First-principles data

We ran r2SCAN+rVV10 on Fr4HfS4 (I-42m) and found that its effective mass of conduction electrons within the a–b plane is 0.38 m0 and its electron effective mass along the c axis is 0.41 m0.